Computed values

Task: estimate the DD-PBE0 result for N on O's site in amorphous InGaZnO4 of low density (5.53 g/cm³) (at an O site originally bonded to Ga at 1.90 Å, In at 2.25 Å, In at 2.25 Å, In at 2.32 Å) (remark: a learned potential made the glass; not checked against measurements, and a related check on crystals missed; a single hole may be bound too weakly; one site in one model).
Answer: effective U parameter (correlation energy) -0.24 eV